Simulation summary

1. SrIr2P2 (I4/mmm), +3% uniaxial strain along [110]: r2SCAN V/N 19 Å³ per atom
2. triclinic C2H7N3O2 (P-1, no. 2): LDA average electron effective mass 3.68 m_e
3. rhombohedral Sr2AgO2I (R-3m, no. 166): SevenNet-l3i5+D3(BJ) (machine-learned potential) isotropic shear modulus μ (Hill approximation) 16.89 GPa, isotropic Young's modulus in the Voigt–Reuss–Hill (VRH) scheme 45.72 GPa, elastic modulus C11 80.69 GPa, elastic modulus C12 41.91 GPa, elastic modulus C13 32.67 GPa, elastic modulus C33 93.35 GPa
4. Hg2Mg2S3Te (P4mm): PBEsol ΔHf -0.7 eV/atom